First-principles data

When tetragonal BaSrGa₂Sn₂ [P4mm, #99] is calculated with BEEF-vdW, the calculated band gap is 0.00 eV.

When orthorhombic TiMoRu₂ [Cmcm, #63] (on the lattice of TiTaRu2) is calculated with HSE06, the calculated band gap is 0.00 eV.

We ran r2SCAN on cubic MoGe [P2₁3, #198] and found that its calculated band gap is 0.00 eV.

We ran DD-r2SCANH on orthorhombic strontium dioxide [Cmcm, #63] and found that its calculated band gap is 6.60 eV.

We ran HSE06 on cubic V₂WTi [Fm-3m, #225] (at 3 GPa) and found that its calculated band gap is 0.00 eV.

We ran HSE06 on tetragonal P₂O₂Se [I4/mmm, #139] and found that its calculated band gap is 0.00 eV.

When tetragonal PdNi₂Cd₃ [P4/mmm, #123] is calculated with vdW-DF3-opt1, the calculated band gap is 0.00 eV.

When Ca4Co [Pm-3m] is calculated with HISS, the calculated band gap is 0.00 eV.